| formula | space group | functional | ΔE_f [eV per atom] |
|---|---|---|---|
| TiTcNiAl | F-43m | PBEsol | -0.54 |
| HfTiSeTe₃ | Pm | r2SCAN+D3(BJ) | -1.02 |